First-principles data

crystal  symmetry  case  theory  remark  result
the gas-phase silylation RhCl(PF3)2 + SiH4 → Rh(SiH3)(PF3)2 + HCl  -  -  transition-state theory with Eckart tunneling on PW6B95-D3(BJ)//ωB97X-D3(BJ)  not checked against measurements  log10 of the rate constant in cm³ molecule⁻¹ s⁻¹ (100 °C, high-pressure limit) -15.0; log10 of the rate constant in cm³ molecule⁻¹ s⁻¹ (200 °C, high-pressure limit) -14.5; log10 of the rate constant in cm³ molecule⁻¹ s⁻¹ (300 °C, high-pressure limit) -14.2; log10 of the rate constant in cm³ molecule⁻¹ s⁻¹ (400 °C, high-pressure limit) -13.9
SiH4 on 2×1-reconstructed Si0.5Ge0.5(100) with both atoms of each dimer capped by one H  -  coverage 0.82 × 10¹⁴ cm⁻², molecular state  r²SCAN+rVV10  one random arrangement of the alloy  shortest nonbonded distance from adsorbate Si to surface H 3.01 Å; largest change in Si-H bond length on adsorption 0.004 Å
adsorbed HCl on a fluorinated monoclinic HfO2 (-111) surface carrying 18.3 F atoms per nm²  -  coverage 0.76 × 10¹⁴ cm⁻², molecular state  RPBE-D3//r²SCAN+rVV10  not checked against measurements; the surface is metastable, as it has a lower form; a bond of the surface opens  adsorption energy (negative if bound) -0.14 eV
W(110) + 0.9 Cl nm⁻² (terrace)  -  etch step *WCl + *Cl → WCl2(g) (the W is an adatom, and takes Cl from the terrace), 1.13 nm² supercell  transition-state theory on RPBE//r²SCAN+rVV10  not checked against measurements; a higher saddle may lie on the way; the products lie above the transition state  log10 of the rate constant of crossing the barrier in s⁻¹ (25 °C) -3.0; log10 of the rate constant of crossing the barrier in s⁻¹ (250 °C) 3.6; log10 of the rate constant of crossing the barrier in s⁻¹ (600 °C) 7.2
alpha-quartz silicon(IV) oxide  -  substitutional Re on the Si site, lowest formation energy configuration for each q  DD-r²SCAN  not checked against measurements  relaxation volume (charge +2, Fermi level at the valence band top) -1.5 Å³; relaxation volume (charge +2, Fermi level at the conduction band bottom) 39.8 Å³
amorphous InGaZnO_x (In/Ga/Zn molar ratio 3/2/1)  -  O atom (bonded to 1 In and 2 Ga; 3.03 Å from the defect) at an O vacancy holding one H (charge +1; as H on metal; the missing O was bonded to 3 In and 1 Ga; nearest metals Ga at 2.1 Å, In at 2.2 Å, In at 2.3 Å, In at 2.6 Å and Zn at 3.6 Å)  HSE06 on r²SCAN geometries  such values missed their lab check; a learned potential made the glass  quadrupole coupling C_Q of ¹⁷O 6.42 MHz
sapphire (aluminum(III) oxide)  -  vacancy on the Al sublattice, charge -1, spin 1, about C1 symmetry, nucleus: O with 3 Al at 1.87 to 1.94 Å, with the most spin, mean of 2 alike  PBEsol on HSE06 geometries  -  isotropic ¹⁷O hyperfine coupling a -14.0 MHz; axial ¹⁷O hyperfine coupling b (A∥ = a + 2b) -44.2 MHz; quadrupole coupling eQVzz/h of ¹⁷O -8.34 MHz; net spin on the atom (in its Voronoi cell) 0.574 electrons
substitutional Cu at the Ni site 0.7 Å below the Si-terminated NiSi2(111) surface  -  -  rev-vdW-DF2  this method missed its lab check on pure metals  substitution energy (Cu taken from solid Cu, Ni returned to ferromagnetic solid Ni) 1.47 eV; segregation energy (from the like site 3.8 Å deep, negative if this site is favored) -0.36 eV
borophosphosilicate glass (Si28B6P4O75, B:P:Si = 3:2:14)  -  one CO molecule, site of lowest insertion energy in one supercell, nearest atom of the unperturbed glass 3.03 Å from its center, tightest contact O–O 2.83 Å, thermal motion neglected  r²SCAN+rVV10  the glass is a bond-switching model  Bader charge of the molecule -0.01 e; bond length in the molecule 1.135 Å; largest displacement of an atom of the glass 0.08 Å; strain energy of the glass 0.01 eV
amorphous InGaZnO4 of low density (5.53 g/cm³)  -  In atom (bonded to 5 O; to 6 O without the defect; 2.40 Å from the defect) at an O vacancy (charge +2; the missing O was bonded to 2 In and 1 Ga; nearest metals In at 2.2 Å, Ga at 2.3 Å, In at 2.4 Å, In at 3.3 Å and Ga at 3.6 Å)  r2SCAN meta-GGA  such values missed their lab check, which had only other elements; a learned potential made the glass  quadrupole coupling C_Q of ¹¹⁵In -187 MHz; field-gradient asymmetry η 0.89
Si(100)-(2×1) surface made up of H–Si–Si–OH dimers with all OH groups on one side of the row  -  band of the torsion of CH3 bonded to C (mixed with the skeletal bend at Hf bonded to three N and O; skeletal bend at N bonded to two C and Hf; one mode per cell) at the reacting site after the step O-H* + Hf(NEtMe)4 → O-Hf(NEtMe)3* + HNEtMe, 1.2 nm² surface cell  r²SCAN+rVV10  the product may have lower forms  share of the named motion in the band 25 %
aqueous oxidation of the Ge-Ge bond of Ge(GeH3)(SiH3)(OH)-GeH3 (a cluster model of SiGe) by HO2⁻  -  pathway other than the lowest located, oxidation via two or more elementary steps, 3 additional waters treated explicitly, 1 molar etchant  ωB97M-V/C-PCM//B3LYP-D4  this method missed its lab check; rough, as a constrained structure stands in for a saddle; ωB97M-V's barriers for Ge and SiGe are far above those from measured etch rates  Gibbs energy barrier at 25 °C (largest rise from the reactants or any minimum reached first) 73.2 kJ/mol
P at the Σ3 (112)[1-10] symmetric tilt grain boundary of bcc Mo  -  solute coverage of one atom per 0.73 nm²  DFT (PBEsol)  the same calculation in r2SCAN missed its lab check  segregation energy from a substitutional site in bulk Mo (negative if bound) (most stable site) -0.39 eV
adsorbed CHCCHCHCHC on Ir(111)  -  -  optB88-vdW//rev-vdW-DF2  the same calculation in rev-vdW-DF2 missed its lab check  formation energy (against CH4(g) and H2(g)) 5.51 eV
elementary step CH2OH* + * → CH2* + OH* on tetragonal MoSi2(112) with Si termination  -  -  optB88-vdW//rev-vdW-DF2  the same calculation in rev-vdW-DF2 missed its lab check  activation barrier from the adsorbed reactant 0.88 eV
clean Cu(111)  -  ordered monolayer of the thiol C6H6S (R-SH → RS* + ½ H2, R = phenyl), molecules packed at 3.64 per nm², 1 to a cell  optB88-vdW on rev-vdW-DF2 geometries  not checked against measurements; noisy by about 0.05 eV  work function of the uncoated surface 5.08 eV
gas-phase reaction SnH2(NMe2)2 → SnH(NMe2)2 + H  -  -  a collision-limit estimate on CCSD(T)//PBE0-D3(BJ)  not checked against measurements  log10 of an upper bound on the high-pressure rate constant in s⁻¹ (200 °C) -15.6; log10 of an upper bound on the high-pressure rate constant in s⁻¹ (300 °C) -9.9; log10 of an upper bound on the high-pressure rate constant in s⁻¹ (400 °C) -5.9
In2PdLi  Fm-3m  -  r2SCAN meta-GGA  not checked against measurements  share of the projected density of states at the Fermi level (In p orbitals) 56 %; share of the projected density of states at the Fermi level (In d orbitals) 1 %
CsCl-type RuAl(110) surface with a 0.75 ML homoepitaxial adlayer of randomly occupied lattice sites  -  mean value from 2 model surfaces, 101 Å² per periodic surface cell  PBEsol + Boltzmann transport  the same calculation in r2SCAN missed its lab check on pure metals  diffuseness 1 - p of electron scattering (share of drift momentum lost, 0 if specular) 0.806; added resistivity times thickness per surface of a thick film (averaged over current directions) 8.76 μΩ cm nm; added resistivity times thickness per surface of a thick film (current along [001]) 5.13 μΩ cm nm; added resistivity times thickness per surface of a thick film (current along [1-10]) 12.40 μΩ cm nm
bixbyite diindium trioxide  Ia-3  substitutional S on the O site, M_tot = 1 μ_B at q = +1, M_tot = 0 μ_B at q = 0  DD-r²SCAN  one charge is never the lowest (negative U); such values missed their lab check  relaxation energy (charge +1, from the geometry of charge 0) 0.92 eV; Huang Rhys factor (charge +1, from the geometry of charge 0) 31; effective phonon energy (charge +1, along the +1/0 configuration coordinate) 25 meV; relaxation energy (charge 0, from the geometry of charge +1) 1.43 eV; Huang Rhys factor (charge 0, from the geometry of charge +1) 43; effective phonon energy (charge 0, along the +1/0 configuration coordinate) 30 meV
dissociative ionization of gaseous NbFCl3 into NbFCl2 + Cl⁺ + 2 e⁻ by electron impact  -  -  r²SCAN-D4//ωB97X-D3(BJ)  not checked against measurements  thermochemical threshold energy at 0 K 17.22 eV
clean (110) surface of InP  -  reaction GaCl(g) → GaCl* (adsorption of a growth species), cell area 1.47 nm²  r²SCAN+rVV10  charges from the smooth valence density  Bader charge of the adsorbed Ga atom 0.57 e; Bader charge of the adsorbed Cl atom -0.64 e
Si–N bond cleavage in Si(OH)3-NH2 (silicon nitride cluster model) via acid hydrolysis with aqueous H3O⁺  -  2 additional explicit H₂O, etchant at 1 mol L⁻¹, alternative pathway (associative) rather than the lowest found  r²SCAN-D4/SMD//B3LYP-D4  this method missed its lab check; ωB97M-V's Si-N barriers are far below those from measured etch rates  Gibbs energy barrier at 25 °C (largest rise from the reactants or any minimum reached first) 29.7 kJ/mol
gaseous GeMe3(OSiMe3)  -  name: trimethyl(trimethylsiloxy)germane  PBE0-D3(BJ)//ωB97X-D3(BJ)  not checked against measurements  vertical ionization energy 9.07 eV; adiabatic ionization energy 8.62 eV
the reaction CHCH2CH2C* → CCH2CH2C* + H* on Ru(0001)  -  -  rev-vdW-DF2  -  C-H distance in the transition state (breaking bond) 1.53 Å; magnitude of the transition state's imaginary frequency (rigid slab) 709 cm-1; net Bader charge on the adsorbate in the transition state -0.80 e; zero-point correction to the forward barrier -0.09 eV
gas-phase dissociation RuCpMe(CO) → RuCp(CO) + CH3  -  -  B2GP-PLYP-D3(BJ)//ωB97X-D3(BJ)  not checked against measurements  bond dissociation energy at 0 K 2.60 eV
TiCl4 adsorbed on OH/H2O-terminated GaN(0001), 3 OH and 1 H2O per 4 top Ga atoms  -  coverage 0.95 × 10¹⁴ cm⁻², molecular state  r²SCAN+rVV10  partly dissociated, with a bond stretched by over 18%; the slab has an unscreened polarization field; the surface is metastable, as it has a lower form; a bond of the surface opens  net Bader charge on the adsorbate -0.34 e; vacuum level shift on adsorption 0.94 eV
dissociative attachment process e + CoHF → F⁻ + CoH in the gas phase  -  -  ωB97M-V//ωB97X-D3(BJ)  not checked against measurements  thermochemical threshold energy at 0 K 1.58 eV
CdZr2  I4/mmm  cell and coordinates from the r²SCAN meta-GGA  LAK + Boltzmann transport with a constant mean free path  not checked against measurements  transverse orbital magnetoresistance Δρ/ρ (averaged over three axes, with field times mean free path at 100 T nm) 1.3 %; transverse orbital magnetoresistance Δρ/ρ (averaged over three axes, with field times mean free path at 1000 T nm) 52 %; longitudinal orbital magnetoresistance Δρ/ρ (averaged over three axes, with field times mean free path at 100 T nm) 0.68 %; longitudinal orbital magnetoresistance Δρ/ρ (averaged over three axes, with field times mean free path at 1000 T nm) 16 %
gaseous Bi(SiH3)  -  name: (silyl)bismuth  r²SCAN-D4//ωB97X-D3(BJ)  the singlet is spin-contaminated, so the true gap is probably about twice this  electronic energy of the singlet relative to the triplet 0.30 eV
gaseous SiHSiH  -  -  ωB97M-V//ωB97X-D3(BJ)  not checked against measurements  adiabatic electron affinity 0.74 eV
Si2ON2  Cmc21  Sr on Si's site, in the growth that favours it most, with chemical potentials relative to the elements of -3.13 eV for Sr and -1.6 eV for Si  r²SCAN with HSE06 band edges + a polaron self-interaction correction  not converged with the cell's size; not checked against measurements  formation energy with Fermi level at valence band top (charge -1) 9.61 eV